| formula | space group | case | theory | DOS within ~0.4 eV of E$_{F}$ [states/eV per atom] | directionally averaged bare plasma frequency [eV] | orientation-averaged ρλ product [10⁻¹⁶ Ω m²] |
|---|---|---|---|---|---|---|
| ordered Mo$_{0.5}$W$_{0.5}$C | Pmm2 | 1 + 1 superlattice | rVV10 | 0.184 | 3.671 | 20.33 |